{"compound": "Mo(110), with half a layer of O in threefold hollows (2×1)", "system": "surface Mo atom (bonded to 2 O, H and 10 Mo; 1.1 Å below the adsorbate-free surface's top heavy atom) beside reacted SiHMe3 (split into C3H9Si (on O) and H (on Mo)), coverage 0.89 per nm²", "method": "r2SCAN on r2SCAN+rVV10 geometries", "remark": "other products may be lower", "Bader effective charge of molybdenum in the ground state [e]": 0.73, "Bader charge of Mo with the core hole (hole charge included) [e]": 0.27}